DFT results

* pristine Ru(0001), reaction Ru(C6H6)(chd) → C12H13Ru* + H* (by C-H scission; Ru(C6H6)(chd) = (benzene)(1,3-cyclohexadiene)ruthenium) at a full inhibitor layer of bis(dimethylamino)dimethylsilane (bound by SiMe2(NMe2)2 → SiC6H17N2* + ½ H2; 1.9 per nm²), less one molecule per cell,, 1.57 nm² cell, gas at 10 Pa: transition-state theory on r2SCAN+rVV10 (remark: not checked against measurements; a higher saddle may lie on the way; with estimated vibrations) activation energy of the reaction from the adsorbed state, from the local Arrhenius slope at 250 °C 0.20 eV, log10 of the pre-exponential factor for the reaction from the adsorbed state in s⁻¹ at 250 °C 13.1, lg(k/s⁻¹) for the reaction starting from the adsorbed state, 250 °C 11.2, log10(k_rev/s⁻¹) at 250 °C 6.8, log10 of the reaction probability per surface collision at 250 °C 0.0
* pristine W(110), reaction HfCp2Cl2 → C10H9Cl2Hf* + H* (by C-H scission; HfCp2Cl2 = dichlorobis(cyclopentadienyl)hafnium) at a full inhibitor layer of (dimethylamino)trimethylsilane (bound by SiMe3(NMe2) → SiC5H14N* + ½ H2; 2.0 per nm²), 1.48 nm² cell, gas at 10 Pa: transition-state theory on optB88-vdW//r2SCAN+rVV10 (remark: not checked against measurements; from a constrained structure, not a true saddle; the inhibitors move aside, over an unknown barrier; the top may be a constrained point on the way into the layer; with estimated vibrations) activation energy of the reaction from the adsorbed state, from the local Arrhenius slope at 250 °C 0.61 eV, lg(k/s⁻¹) for the reaction starting from the adsorbed state, 250 °C 6.2, log10(k_rev/s⁻¹) at 250 °C 3.7, log10 of the reaction probability per surface collision at 250 °C -6.3
* AlN(0001) fully covered by NH2 and NH3 in a 3:1 ratio, one per top Al site, reaction N-H* + Hf(NEtMe)4 → N-Hf(NEtMe)3* + HNEtMe (Hf(NEtMe)4 = tetrakis(ethylmethylamido)hafnium), 1.00 nm² cell, gas at 10 Pa: transition-state theory on HSE06-D3(BJ)//r2SCAN+rVV10 (remark: r2SCAN+rVV10 missed its lab check on sticking probabilities; crowded by its periodic images; the polar slab has an unscreened field) activation energy of the reaction from the adsorbed state, from the local Arrhenius slope at 250 °C 0.99 eV, lg(k/s⁻¹) for the reaction starting from the adsorbed state, 250 °C 1.6, log10(k_rev/s⁻¹) at 250 °C 12.8, log10 of the reaction probability per surface collision at 250 °C -9.3
* a-SiO2 (4.1 OH/nm²), reaction [C11H19O2]* + RuO4 → [C11H19O2]O2RuO2* at a full inhibitor layer of 2,2,6,6-tetramethyl-3,5-heptanedione (enol) (bound by Hthd + OH* → C11H19O2* + H2O; 1.4 per nm²), less one molecule per cell,, 1.45 nm² cell, gas at 10 Pa: transition-state theory on optB88-vdW//r2SCAN+rVV10 (remark: not checked against measurements; an unconfirmed saddle; one patch of a glass that a learned potential made; the slab has a lower form; with estimated vibrations) activation energy of the reaction from the adsorbed state, from the local Arrhenius slope at 250 °C 0.41 eV, lg(k/s⁻¹) for the reaction starting from the adsorbed state, 250 °C 7.9, log10 of the site-normalised forward rate (s⁻¹) at 250 °C, reverse step neglected 1.8
* amorphous Al2O3 with 7.2 OH per nm², reaction O-H* + MoCp2H2 → O-MoH2(C5H5)* + CpH (MoCp2H2 = bis(cyclopentadienyl)dihydridomolybdenum) at a full inhibitor layer of (dimethylamino)trimethylsilane (bound by SiMe3(NMe2) + H* → SiC3H9* + C2H7N; 2.7 per nm²), less one molecule per cell,, 1.11 nm² cell, gas at 10 Pa: transition-state theory on ωB97M-V//r2SCAN+rVV10 (remark: not checked against measurements; one patch of a glass that a learned potential made; the slab has a lower form; with estimated vibrations) activation energy of the reaction from the adsorbed state, from the local Arrhenius slope at 250 °C 2.53 eV, lg(k/s⁻¹) for the reaction starting from the adsorbed state, 250 °C -12.1, log10(k_rev/s⁻¹) at 250 °C 5.2, log10 of the reaction probability per surface collision at 250 °C -20.6
* pristine Cu(111), reaction SiMe2(nOct)(NMe2) → C12H28NSi* + H* (by C-H scission; SiMe2(nOct)(NMe2) = (dimethylamino)dimethyl(octyl)silane), 1.48 nm² cell, gas at 10 Pa: transition-state theory on r2SCAN+rVV10 (remark: this method missed its lab check on sticking probabilities; crowded by its periodic images) activation energy of the reaction from the adsorbed state, from the local Arrhenius slope at 250 °C 1.04 eV, log10 of the pre-exponential factor for the reaction from the adsorbed state in s⁻¹ at 250 °C 12.1, lg(k/s⁻¹) for the reaction starting from the adsorbed state, 250 °C 2.1, log10(k_rev/s⁻¹) at 250 °C 4.3, log10 of the reaction probability per surface collision at 250 °C -1.1
* pristine Pt(111), reaction Hf(NMe2)4 → C8H23HfN4* + H* (by C-H scission; Hf(NMe2)4 = tetrakis(dimethylamido)hafnium) at a full inhibitor layer of (dimethylamino)trimethylsilane (bound by SiMe3(NMe2) → SiC5H14N* + ½ H2; 1.8 per nm²), less one molecule per cell,, 1.67 nm² cell, gas at 10 Pa: transition-state theory on optB88-vdW//r2SCAN+rVV10 (remark: not checked against measurements; with estimated vibrations) activation energy of the reaction from the adsorbed state, from the local Arrhenius slope at 250 °C 0.72 eV, lg(k/s⁻¹) for the reaction starting from the adsorbed state, 250 °C 6.2, log10(k_rev/s⁻¹) at 250 °C 6.1, log10 of the reaction probability per surface collision at 250 °C 0.0
* a-Si3N4 with 4.3 NH2/nm² and 4.3 NH/nm², reaction N-H* + HfCl4 → N-HfCl3* + HCl at a full inhibitor layer of butanoic acid (bound by nPrCOOH + NH2* → C4H7O2* + NH3; 4.3 per nm²), 1.16 nm² cell, gas at 10 Pa: transition-state theory on r2SCAN+rVV10 (remark: not checked against measurements; from a constrained structure, not a true saddle; its edge-sharing tetrahedra may be unusually reactive; one patch of a glass that a learned potential made; the slab has a lower form; the true top may be higher; with estimated vibrations) activation energy of the reaction from the adsorbed state, from the local Arrhenius slope at 250 °C 1.44 eV, log10 of the pre-exponential factor for the reaction from the adsorbed state in s⁻¹ at 250 °C 13.1, lg(k/s⁻¹) for the reaction starting from the adsorbed state, 250 °C -0.7, log10 of the reaction probability per surface collision at 250 °C -7.9
* amorphous MoO3, OH coverage 4.1 nm⁻² (native MoOx model), reaction O-H* + Ru(EtCp)2 → O-Ru(EtCp)* + EtCpH (Ru(EtCp)2 = bis(ethylcyclopentadienyl)ruthenium), 1.46 nm² cell, gas at 10 Pa: transition-state theory on optB88-vdW//r2SCAN+rVV10 (remark: r2SCAN+rVV10 missed its lab check on sticking probabilities; an electron probably moves on adsorption; its electronic state is in doubt; one patch of a glass that a learned potential made; the adsorbed molecule is an ion) activation energy of the reaction from the adsorbed state, from the local Arrhenius slope at 250 °C 1.27 eV, lg(k/s⁻¹) for the reaction starting from the adsorbed state, 250 °C -0.5
* a-TiO2 (4.1 OH/nm²), reaction O-H* + Ru(EtCp)2 → O-Ru(EtCp)* + EtCpH (Ru(EtCp)2 = bis(ethylcyclopentadienyl)ruthenium), 1.46 nm² cell, gas at 10 Pa: transition-state theory on HSE06-D3(BJ)//r2SCAN+rVV10 (remark: r2SCAN+rVV10 missed its lab check on sticking probabilities; one patch of a glass that a learned potential made) activation energy of the reaction from the adsorbed state, from the local Arrhenius slope at 250 °C 1.80 eV, lg(k/s⁻¹) for the reaction starting from the adsorbed state, 250 °C -5.3, log10(k_rev/s⁻¹) at 250 °C 7.9, log10 of the reaction probability per surface collision at 250 °C -12.3
* TiN(111), with a full layer of O in the places of the next N, and H on one O in three, carrying the product of Mo(CO)6 → Mo(CO)5* + CO, reaction Mo(CO)5* + H2 → Mo(CO)5(H2) (which leaves the surface), 0.93 nm² cell, gas at 10 Pa: transition-state theory on optB88-vdW//r2SCAN+rVV10 (remark: not checked against measurements; the precursor's own reaction is doubtful) activation energy of the reaction from the adsorbed state, from the local Arrhenius slope at 250 °C 0.86 eV, lg(k/s⁻¹) for the reaction starting from the adsorbed state, 250 °C 3.9, log10(k_rev/s⁻¹) at 250 °C 8.4, log10 of the reaction probability per surface collision at 250 °C -8.8
* a-HfO2 (6.7 OH/nm²), reaction Hf(NMe2)4 → HfC8H24N4(H)* (in which the surface's O-H bond parts, with what it took from the surface in brackets; Hf(NMe2)4 = tetrakis(dimethylamido)hafnium) at a full inhibitor layer of acetylacetone (enol) (bound by Hacac + OH* → C5H7O2* + H2O; 3.3 per nm²), 1.19 nm² cell, gas at 10 Pa: transition-state theory on rev-vdW-DF2//r2SCAN+rVV10 (remark: not checked against measurements; one patch of a glass that a learned potential made; with estimated vibrations) activation energy of the reaction from the adsorbed state, from the local Arrhenius slope at 250 °C 1.13 eV, lg(k/s⁻¹) for the reaction starting from the adsorbed state, 250 °C -2.2, log10(k_rev/s⁻¹) at 250 °C 7.7, log10 of the site-normalised forward rate (s⁻¹) at 250 °C, reverse step neglected -12.2
* pristine Mo(110), reaction [C6H17N2Si]* + Mo(NtBu)2(NMe2)2 → NMe2* + [C6H17N2Si]Mo(NtBu)2(NMe2)* (Mo(NtBu)2(NMe2)2 = bis(tert-butylimido)bis(dimethylamido)molybdenum) at a full inhibitor layer of bis(dimethylamino)dimethylsilane (bound by SiMe2(NMe2)2 → SiC6H17N2* + ½ H2; 2.0 per nm²), 1.54 nm² cell, gas at 10 Pa: transition-state theory on rev-vdW-DF2//r2SCAN+rVV10 (remark: not checked against measurements; a higher saddle may lie on the way; from a constrained structure, not a true saddle; with estimated vibrations) activation energy of the reaction from the adsorbed state, from the local Arrhenius slope at 250 °C 3.39 eV, lg(k/s⁻¹) for the reaction starting from the adsorbed state, 250 °C -23.1, log10(k_rev/s⁻¹) at 250 °C -3.6, log10 of the reaction probability per surface collision at 250 °C -37.6
* a-Ta2O5 (4.7 OH/nm²), reaction O-H* + MoO2Cl2 → O-MoO2Cl* + HCl at a full inhibitor layer of aniline (bound by aniline + OH* → C6H6N* + H2O; 3.9 per nm²), less one molecule per cell,, 1.27 nm² cell, gas at 10 Pa: transition-state theory on r2SCAN+rVV10 (remark: not checked against measurements; one patch of a glass that a learned potential made; the slab has a lower form; with estimated vibrations) activation energy of the reaction from the adsorbed state, from the local Arrhenius slope at 400 °C 0.66 eV, log10 of the pre-exponential factor for the reaction from the adsorbed state in s⁻¹ at 400 °C 13.2, lg(k/s⁻¹) for the reaction starting from the adsorbed state, 400 °C 8.3, log10(k_rev/s⁻¹) at 400 °C 9.7, log10 of the reaction probability per surface collision at 400 °C -4.7
* pristine Co(0001), reaction C6H17N2Si* + H2 → SiMe2(NMe2)2 + H* at a full inhibitor layer of bis(dimethylamino)dimethylsilane (bound by SiMe2(NMe2)2 → SiC6H17N2* + ½ H2; 0.7 per nm²), 1.47 nm² cell, gas at 10 Pa: transition-state theory on rev-vdW-DF2//r2SCAN+rVV10 (remark: r2SCAN+rVV10 missed its lab check on layers' densities and losses; a higher saddle may lie on the way; includes a rearrangement of the surface) activation energy of the reaction from the adsorbed state, from the local Arrhenius slope at 250 °C 0.38 eV, lg(k/s⁻¹) for the reaction starting from the adsorbed state, 250 °C 11.8
* hydroxylated monoclinic ZrO2(-111), with 4.5 bridging OH per nm², reaction O-H* + Ru(EtCp)2 → O-Ru(EtCp)* + EtCpH (Ru(EtCp)2 = bis(ethylcyclopentadienyl)ruthenium), 1.33 nm² cell, gas at 10 Pa: transition-state theory on optB88-vdW//r2SCAN+rVV10 (remark: r2SCAN+rVV10 missed its lab check on sticking probabilities) activation energy of the reaction from the adsorbed state, from the local Arrhenius slope at 250 °C 1.61 eV, lg(k/s⁻¹) for the reaction starting from the adsorbed state, 250 °C -3.5, log10(k_rev/s⁻¹) at 250 °C 8.5, log10 of the reaction probability per surface collision at 250 °C -11.4